Calculated properties

With r2SCAN, we obtain for trigonal Cu2ScGaO4 in P-3m1 an elastic constant C33 of 450.4 GPa, an elastic constant C44 of 25.76 GPa, a Poisson's ratio (Hill average) of 0.347, a longitudinal speed of sound in a polycrystal of 6.553 km/s, a transverse speed of sound in a polycrystal of 3.175 km/s and an elastic Debye temperature of 466.5 K.